Mo1 Ru4 Sc3 in P4/mmm by DFT (r2SCAN) → absorption cross section per unit volume of a small sphere in water from 400 to 700 nm 11 μm²/μm³, absorption cross section per unit volume of a small sphere in water from 700 to 1350 nm 4.3 μm²/μm³
Au1 C1 Ta1 Ti1 in R3m by DFT (r2SCAN) → g(EF) 0.25 per eV per atom
Bi1 F11 La2 in Ibam by DFT (r2SCAN) → average net Bader charge per La atom 2.42 e, average net Bader charge per Bi atom 3.06 e, average net Bader charge per F atom -0.72 e
V(SO4)2 in C2/m by r2SCAN+U+rVV10 shifted to the HSE06 gap → n∞ 1.89, optical permittivity ε_opt 3.57, refractive index at 589 nm 1.97, Δn (long-wavelength limit) 0.382, Δn at 589 nm 0.472, Abbe value 12
Be1 Cl6 Ge1 Rb2 in R3m by r2SCAN+rVV10 → convex hull distance ΔE_hull 55 meV atom⁻¹, atomization energy per atom 3.48 eV/atom, density ρ 2.71 g/cm3
TlRuF5 in C2/c by r2SCAN shifted to the HSE06 gap → n∞ 1.84, optical permittivity ε_opt 3.39, refractive index at 589 nm 1.93, Δn (long-wavelength limit) 0.102, Δn at 589 nm 0.182, lowest photon energy with direct absorption coefficient α_dir ≥ 1 μm⁻¹ 2.42 eV
Nb5Ru6Al in Immm, 99Ru Mössbauer spectrum by DFT (r2SCAN) → mean isomer shift δ with respect to metallic ruthenium -0.06 mm/s
CF-type calcium monoaluminate by DFT (r2SCAN) → average net Bader charge per Ca atom 1.54 e, average net Bader charge per Al atom 2.58 e, average net Bader charge per O atom -1.67 e
Mo1 O7 P2 in P2₁/c by r2SCAN+U → elastic constant C46 -16.3 GPa
Hf4 Pd1 Zr1 in P4/mmm by DFT (r2SCAN) → spectral width of the hyperbolic regime 0.00 eV, mean ε2 over 800–2500 nm (interband only, no Drude term) 46
Al4 Mg1 Y5 in P4/mmm by DFT (r2SCAN) → optical reflectivity R at 450 nm 58 %, optical reflectivity R at 550 nm 60 %, optical reflectivity R at 633 nm 61 %, optical reflectivity R at 650 nm 61 %
Al4 O11 Y4 in Pm by DFT (r2SCAN) → elastic shear modulus 115 GPa, modulus of elasticity in tension 288 GPa, Poisson's ratio 0.25, density ρ 5.25 g/cm3, incompressibility K 188 GPa, universal anisotropy factor AU 0.22
CaMg6MnO8 in P4/mmm by r2SCAN+U → maximum sphere-projected spin moment 4.19 μB
C₁₀H₈N₄O₁₄SYb₂ in C2/c by r2SCAN+rVV10 → m*_DOS (electrons) 21 m_0, effective density of states in the conduction band at 300 K 2.5e+21 per cm³, gap to the next-higher conduction band in the same spin channel 0.00 eV, separation between Ec↑ and Ec↓ 2.93 eV, mh 4.9 m_0, in-plane hole effective mass m*h,∥ 3.4 m_0
B1 Ba2 Ir2 Si2 in C2/m by DFT (r2SCAN) → cell volume per atom 22.8 Å³ per atom
Ag1 Hf3 Pd12 in P4/mmm by DFT (r2SCAN) → worst-axis ρ0λ 41.0 ×10⁻¹⁶ Ω m²
Pd2 Zn3 Zr2 in C2/m by DFT (r2SCAN) → elastic constant C11 200 GPa, elastic constant C12 106 GPa, elastic constant C13 100 GPa, elastic constant C22 213 GPa, elastic constant C23 100 GPa, elastic constant C33 195 GPa
Cs1 Nb1 Se4 Tl2 in I222 by r2SCAN+rVV10 → DOS at the Fermi level (SOC included) 0.009 per eV per atom
TmFe4Ge2 in P42/mnm by DFT (r2SCAN) → heat of formation -0.27 eV/atom
Br8 Fe2 Pd1 Tl1 in Cm by hybrid DFT (HSE06) → computed band gap Eg 1.46 eV
Cl6 Ge1 Mg1 Pb1 in P3̄1c by r2SCAN+rVV10 → heat of formation -1.50 eV/atom
ordered Na₀.₅Li₁.₅PaS₃ in C2/m by DFT (r2SCAN) → g(EF) 0.18 per eV per atom
Bi1 Rh1 Te1 in Pmn2₁ by DFT (r2SCAN) → elastic shear modulus 51.8 GPa, modulus of elasticity in tension 132 GPa, Poisson's ratio 0.28, density ρ 9.93 g/cm3, incompressibility K 98.9 GPa, universal anisotropy factor AU 0.56; vs measured: Bi1 Rh1 Te1 (pyrite type): density = 10.61 g/cm³ (298 K, X-ray density)
Ca1 Ga1 Zn1 in C2/m by DFT (r2SCAN) → absorption cross section per unit volume of a small sphere in water from 400 to 700 nm 16 μm²/μm³, absorption cross section per unit volume of a small sphere in water from 700 to 1350 nm 5.1 μm²/μm³